According to r²SCAN + SOC, orthorhombic K2Ce2S5 [Cmce, #64] has a spin splitting ΔEVB of 0.00 meV, a linear-in-k valence-band spin-splitting parameter of 0.00 eV Å, a SOC-induced conduction-band spin splitting of 0.00 meV and a linear spin-splitting coefficient of the conduction band of 0.00 eV Å.
According to r²SCAN + SOC, triclinic C16H11ClN2OS2 [P-1, #2] has a spin splitting ΔEVB of 0.00 meV, a linear-in-k valence-band spin-splitting parameter of 0.00 eV Å, a SOC-induced conduction-band spin splitting of 0.00 meV and a linear spin-splitting coefficient of the conduction band of 0.00 eV Å.